Calculated properties

In3PtSc4 [P4/mmm] | r2SCAN+SOC | N(E) within ~0.4 eV of EF 0.754 states/eV per atom
Al3Ga4P7 [Imm2], Ge_Ga (site 1 of 2), 1 in 8 | GGA-PBEsol | energy of substitution 1.47 eV
scheelite-type calcium molybdenum oxide, (001)-oriented surface, 8.5 Å film | r²SCAN | E_vac − E_VBM 7.75 eV
Mg4Pd3In [P4/mmm], neutral In-on-Pd antisite (site 1 of 3), 32-atom cell, from the pure elements | HSE06 (remark: doubtful: it includes the strain energy of another functional's geometry) | E_form 1.67 eV
Sr2Pd5P2 [P4/mmm] | rev-vdW-DF2 | N(E) within ~0.4 eV of EF 0.384 states/eV per atom
HgCdSSe [P3m1] | PET-OMat-S (machine-learned potential) | lowest zone-centre optic mode frequency (negative when imaginary) 31.68 cm^-1
germanium [P-3m1], Be_Ge, 1 in 36 | GGA-PBEsol | calculated E_LUMO − E_HOMO 0.000 eV
InRh2Fe [Fm-3m], (110)-oriented surface, 8.7 Å film | r²SCAN | surface energy γ 1.63 J/m^2
In6P2As3Sb [Pmm2], V_In× (site 2 of 4), 24-atom cell, from the pure elements | GGA-PBEsol (remark: doubtful) | E_form 3.59 eV
hexagonal yttrium disilicide, Li_Si, 1 in 16 | r²SCAN | lattice parameter a 4.078 Å | c 3.977 Å | average of the 3 shortest interatomic distances from the doping site 2.355 Å | relative change in volume per atom -0.299 %
CuLiK4AsSb [Cm] | GGA-PBEsol | electron band mass 0.22 m_0
LaY4Al2 [R-3m] | GGA-PBEsol (remark: without LO-TO splitting) | highest Γ-point phonon frequency 253 cm^-1
Fr2SnI4 [I4/mmm] | GGA-PBEsol | incompressibility 13 GPa
Ba2OFAt [C2/m], La_Ba (5-fold site), 1 in 12 | optB86b-vdW (remark: doubtful: the result may have an error that comes from the set-up or the analysis) | highest spin moment of any atom 0.089 μ_B
Sn2Hg2RbCs3 [Pm], V_Sn× (site 1 of 2), 32-atom cell | CAM-B3LYP | highest spin moment of any atom 0.141 μ_B
Pt2Pd [I4/mmm], neutral Pt vacancy, 27-atom cell, Pd-rich | r2SCAN+SOC | E_form 1.00 eV
Cu4ZrMg3 [R-3m] | MACE-MPA-0 (machine-learned potential) | mean atomic volume 16.1 Å³ per atom
In2Ni6N [P4/mmm], V_In×, 36-atom cell | HSE06 | N(E) within ~0.4 eV of EF 0.477 states/eV per atom
Sr3Zn3Ga [P-1], (001) surface, 14.6 Å film | r²SCAN | N(E) within ~0.2 eV of EF 0.631 states/eV per atom
SnAuSc, (10-10) thin film, about 8 Å thick (on the ordered crystal's own axes), with Ag for the outermost Au | HSE06 | N(E) within ~0.2 eV of EF 0.448 states/eV per atom
BSF [P21/m], Br substituting for S, 1 in 16 | HSE06+D3(BJ) (remark: doubtful: it includes the strain energy of another functional's geometry) | energy of substitution 2.64 eV
Mo3TiSe4Te4 [P3m1] | r2SCAN+rVV10 | lattice parameter a 3.468 Å | c 27.01 Å
Co8NbTa3 [P-4m2] | GGA-PBEsol | N(E) within ~0.4 eV of EF 1.430 states/eV per atom | degree of spin polarisation around EF -7.00 % | highest spin moment of any atom 0.232 μ_B
Au9Mg2 [P-1], V_Au× (site 2 of 5), 33-atom cell, Mg-rich | r²SCAN | E_form 0.25 eV